Simulation summary

- Sr2MgGa3Al4 [P-4m2]: r²SCAN strontium 4d density of states at the Fermi energy per eV per strontium atom 0.22, gallium 4s density of states at the Fermi energy per eV per gallium atom 0.026, gallium 4p density of states at the Fermi energy per eV per gallium atom 0.17, aluminum 3p density of states at the Fermi energy per eV per aluminum atom 0.19
- Ga2Zn2Au2Y [R-3m, no. 166]: r²SCAN yttrium 4d density of states at the Fermi energy per eV per yttrium atom 0.58, gold 5d density of states at the Fermi energy per eV per gold atom 0.091, zinc 3d density of states at the Fermi energy per eV per zinc atom 0.009, gallium 4s density of states at the Fermi energy per eV per gallium atom 0.028, gallium 4p density of states at the Fermi energy per eV per gallium atom 0.51
- Sn2PtSr [Immm, no. 71]: r²SCAN strontium 4d density of states at the Fermi energy per eV per strontium atom 0.36, platinum 5d density of states at the Fermi energy per eV per platinum atom 0.20, tin 5s density of states at the Fermi energy per eV per tin atom 0.033, tin 5p density of states at the Fermi energy per eV per tin atom 0.35
- YPdAl4Ge2 [R-3m]: r²SCAN yttrium 4d density of states at the Fermi energy per eV per yttrium atom 0.30, palladium 4d density of states at the Fermi energy per eV per palladium atom 0.068, aluminum 3p density of states at the Fermi energy per eV per aluminum atom 0.15, germanium 4s density of states at the Fermi energy per eV per germanium atom 0.008, germanium 4p density of states at the Fermi energy per eV per germanium atom 0.14
- Dy9Sb5O5 [P4/n]: r²SCAN dysprosium 5d density of states at the Fermi energy per eV per dysprosium atom 0.40, antimony 5s density of states at the Fermi energy per eV per antimony atom 0.005, antimony 5p density of states at the Fermi energy per eV per antimony atom 0.067, oxygen 2p density of states at the Fermi energy per eV per oxygen atom 0.025
- Cr2NiRh5 [I4/mmm]: r²SCAN chromium 3d density of states at the Fermi energy per eV per chromium atom 1.05, nickel 3d density of states at the Fermi energy per eV per nickel atom 1.02, rhodium 4d density of states at the Fermi energy per eV per rhodium atom 0.95
- Zn3CuSc3 [Imm2, no. 44]: r²SCAN scandium 3d density of states at the Fermi energy per eV per scandium atom 1.08, copper 3d density of states at the Fermi energy per eV per copper atom 0.094, zinc 3d density of states at the Fermi energy per eV per zinc atom 0.013
- dhcp yttrium [P63/mmc, no. 194]: r²SCAN yttrium 4d density of states at the Fermi energy per eV per yttrium atom 1.14